With LAK on r²SCAN geometries, we obtain for a Ga atom (neighbours O at 1.80, 1.82, 1.85 and 1.90 Å; nearest metal Zn at 3.13 Å; 6.89 Å from the defect) at an O vacancy holding one H (charge 0; as H on metal; the missing O was bonded to 4 Zn; nearest metals Zn at 1.8 Å, Zn at 2.2 Å, Zn at 2.8 Å, Zn at 2.9 Å and In at 3.4 Å) in a-In–Ga–Zn–O with cation ratio In:Ga:Zn = 1:3:6 (remark: not checked against measurements; a learned potential made the glass; it may ionize in a larger cell; the isotropic part lacks core polarization; this form is never the stable one in HSE06) an isotropic average Tr(A)/3 of the ⁶⁹Ga hyperfine tensor of 119 MHz, a ⁶⁹Ga principal hyperfine coupling (smallest in magnitude) of 114 MHz, a ⁶⁹Ga hyperfine principal value (intermediate in magnitude) of 115 MHz and a ⁶⁹Ga hyperfine tensor eigenvalue of greatest magnitude of 129 MHz. With LAK on r²SCAN geometries, we obtain for a Ga atom (neighbours O at 1.83, 1.85, 1.86 and 1.89 Å; nearest metal In at 3.00 Å; 3.92 Å from the defect) at an O vacancy holding one H (charge 0; as H on metal; the missing O was bonded to 2 In, 1 Ga and 1 Zn; nearest metals Ga at 1.8 Å, Zn at 2.0 Å, In at 2.3 Å, In at 3.6 Å and In at 3.7 Å) in InGaZnO4 (amorphous, quench rate = 270 K/ps) (remark: not checked against measurements; a learned potential made the glass; the isotropic part lacks core polarization; this form is never the stable one in HSE06) an isotropic average Tr(A)/3 of the ⁶⁹Ga hyperfine tensor of 63.5 MHz, a ⁶⁹Ga principal hyperfine coupling (smallest in magnitude) of 60.2 MHz, a ⁶⁹Ga hyperfine principal value (intermediate in magnitude) of 61.0 MHz and a ⁶⁹Ga hyperfine tensor eigenvalue of greatest magnitude of 69.3 MHz. With DFT-r2SCAN, we obtain for a Ga atom (neighbours O at 1.82, 1.83, 1.85 and 1.89 Å; nearest metal In at 3.01 Å; 4.78 Å from the defect) at an O vacancy holding one H (charge 0; as H on metal; the missing O was bonded to 1 In and 2 Ga; nearest metals Ga at 1.8 Å, Ga at 2.0 Å, In at 2.4 Å, Zn at 3.3 Å and In at 3.6 Å) in a-In–Ga–Zn–O with cation ratio In:Ga:Zn = 1:3:2 (remark: not checked against measurements; a learned potential made the glass; this method's Ga and In couplings were 30 to 70% too small in two measured radicals; the isotropic part lacks core polarization; this form is never the stable one in HSE06) an isotropic average Tr(A)/3 of the ⁶⁹Ga hyperfine tensor of 40.6 MHz, a ⁶⁹Ga principal hyperfine coupling (smallest in magnitude) of 38.9 MHz, a ⁶⁹Ga hyperfine principal value (intermediate in magnitude) of 40.3 MHz and a ⁶⁹Ga hyperfine tensor eigenvalue of greatest magnitude of 42.6 MHz. Calculations on a Ga atom (neighbours O at 1.84, 1.86 and 1.87 Å; nearest metal Zn at 2.92 Å; 1.92 Å from the defect) with the most spin in its sphere at an O vacancy holding one H (charge 0; as H on metal; the missing O was bonded to 1 In and 2 Ga; nearest metals Ga at 1.7 Å, Ga at 1.9 Å, In at 2.4 Å, Ga at 3.4 Å and Zn at 3.5 Å) in amorphous In-Ga-Zn oxide (In:Ga:Zn = 1:4:1) with DFT-r2SCAN (remark: not checked against measurements; a learned potential made the glass; it may ionize in a larger cell; this method's Ga and In couplings were 30 to 70% too small in two measured radicals; the isotropic part lacks core polarization; this form is never the stable one in HSE06) yield an isotropic average Tr(A)/3 of the ⁶⁹Ga hyperfine tensor of 2972 MHz, a ⁶⁹Ga principal hyperfine coupling (smallest in magnitude) of 2898 MHz, a ⁶⁹Ga hyperfine principal value (intermediate in magnitude) of 2899 MHz and a ⁶⁹Ga hyperfine tensor eigenvalue of greatest magnitude of 3119 MHz.